{"formula": "the reaction IrF6* → IrF5* + F* on Ir(211) precovered with 3.7 Si per nm²", "case": "1.09 nm² cell", "xc": "optB88-vdW//rev-vdW-DF2", "remark": "the same calculation in rev-vdW-DF2 missed its lab check on clean surfaces' barriers; further bonds break past the saddle", "TS energy vs. gas-phase reactant [eV]": -4.23}
{"formula": "reaction Al(EtCp)(CH3)2* → Al(EtCp)(CH3)* + CH3* on Al-terminated NiAl(100)", "xc": "r²SCAN+rVV10//rev-vdW-DF2", "remark": "the same calculation in rev-vdW-DF2 missed its lab check", "TS energy vs. gas-phase reactant [eV]": -2.46}
{"formula": "elementary step Mo((CH3)3CN)2(N(CH3)2)2(ads) → Mo((CH3)3CN)2(CH3NCH2)(N(CH3)2)(ads) + H(ads) on CH3-precovered Mo(110) (5.7 CH3 nm⁻²)", "case": "simulation cell of 1.75 nm² in the surface plane", "xc": "RPBE//rev-vdW-DF2", "remark": "getting through the layer probably has a higher barrier", "TS energy vs. gas-phase reactant [eV]": 5.44}
{"formula": "the reaction Ru(cymene)(tmm)* → Ru(cyclo[C(CH(CH3)2)CHCHC(CH2)CHCH])(tmm)* + H* on Ru(0001) precovered with 3.8 NH per nm²", "case": "1.59 nm² cell, cymene: p-cymene, tmm: trimethylenemethane", "xc": "optB88-vdW//rev-vdW-DF2", "remark": "the same calculation in rev-vdW-DF2 missed its lab check on clean surfaces' barriers; any barrier to entering the layer is left out", "TS energy vs. gas-phase reactant [eV]": -0.62}
{"formula": "reaction Rh(CH2CHCHCH2)(Cp)* → Rh(CH2CHCHCH2)* + (Cp)* on Rh(111) precovered with 10.2 O per nm²", "case": "simulation cell of 1.57 nm² in the surface plane", "xc": "r²SCAN+rVV10//rev-vdW-DF2", "remark": "the same calculation in rev-vdW-DF2 missed its lab check on clean surfaces' barriers; the saddle has no imaginary mode on a rigid slab; the slab's lower magnetic state isn't used", "TS energy vs. gas-phase reactant [eV]": -2.19, "TS energy shift, covered minus clean surface, gas-referenced [eV]": 1.10}